First-principles data

| formula | system | functional | remark | electron affinity (EA) based on the bulk conduction band edge, on the face with positive polarisation charge [eV] | electron affinity of the P− face measured from the bulk EC [eV] |
|---|---|---|---|---|---|
| a free-standing (101) film of 4 cation layers cut from polar orthorhombic (Pca21) ZrO2 | polar axis c, with 3 H2O taken up on each face and 1 × (H⁺ taken off on the positive face and H⁺ added on the negative face) per 37 Å² cell | one-shot HSE06 on r2SCAN+rVV10 orbitals and geometries | not checked against measurements; sensitive to the arrangement of H; the k-mesh can miss a band edge | 0.70 | 1.05 |